Q: What does r2SCAN meta-GGA give for the (110) surface of Nb4W3Mo4 in C2/m (8.9 Å film)?
A: The density of states within about 0.2 eV of the Fermi energy is 0.723 states/eV per atom.

Task: estimate the r2SCAN+SOC result for Ge_i^{0} in ordered Sn0.375Ge0.25Si0.375 in P3m1 (32-atom cell, from the pure elements) (remark: doubtful: it includes the strain energy of another functional's geometry).
Answer: defect formation energy 3.1 eV

Task: estimate the MACE-MPA-0 (machine-learned potential) result for Re_Mo in MoNi3 in P63/mmc (1 in 6).
Answer: substitution energy 0.4 eV

Q: What does r2SCAN+rVV10 give for Re substituting for Bi in Bi2Ge3O9 in P63/m (1 in 4)?
A: The substitution energy is 3.9 eV.